Calculated properties

We ran rev-vdW-DF2 on SiClCH2CHCH2 adsorbed on the Co/Si-terminated CoSi2(110) surface (remark: the surface itself rearranges) and found that its shortest bond from adsorbate C to surface Si is 1.93 Å, its shortest bond from adsorbate Si to surface Co is 2.22 Å, its shortest bond from adsorbate Si to surface Si is 2.38 Å, its C-C bond length within the adsorbate is 1.53 Å, its C-Si bond length within the adsorbate is 1.92 Å and its Si-Cl bond length within the adsorbate is 2.09 Å.